r2SCAN on r2SCAN+rVV10 geometries predicts that the adsorbed product of the step Ge-O-H* + HfCl4 → Ge-O-HfCl3* + HCl (earlier: GeCl4 binds at O-H and loses Cl as HCl, then H2O replaces the grafted group's Cl with OH, releasing HCl (three times)) on α-cristobalite SiO<sub>2</sub> (101) with silanol number α<sub>OH</sub> = 4.9 nm⁻² (single silanols) (coverage 0.61 per nm²) (remark: the product may have lower forms) has a shift of the vacuum level by the adsorbate (relative to the adsorbate-free surface) of 0.54 eV.
r2SCAN on r2SCAN+rVV10 geometries predicts that intact adsorbed BuOH on amorphous Al<sub>2</sub>O<sub>3</sub> with a surface OH density of 7.2 nm⁻² (coverage 0.90 per nm²) (remark: one small patch, and a learned potential made the glass; the surface is metastable, as it has a lower form) has a shift of the vacuum level by the adsorbate (relative to the adsorbate-free surface) of -0.57 eV.